DFT results

Within DFT-r2SCAN, CdThTeO₆ (#163) is found to have a volume of 14.1 Å³ per atom.

Within r2SCAN+rVV10, RbPdPaS3 (Cmcm) is found to have a volume of 24.2 Å³ per atom.